DFT results

compound & system & theory & highest occupied level of the slab relative to the vacuum level after the reaction and removal of any gaseous product [eV] & post-reaction slab LUMO (vs. vacuum, any volatile product removed) [eV] & reaction-induced change in the cell's outward surface dipole, with any gaseous byproduct removed, relative to the surface before the step [e Å] \\
\hline
(101) surface of α-cristobalite SiO2 with 4.9 Q³ silanols per nm² & reaction O-H* + SiF4 → O-SiF3* + HF (first ligand exchange), simulation cell of area 1.63 nm² & r²SCAN+rVV10 & -8.15 & -1.64 & -0.01 \\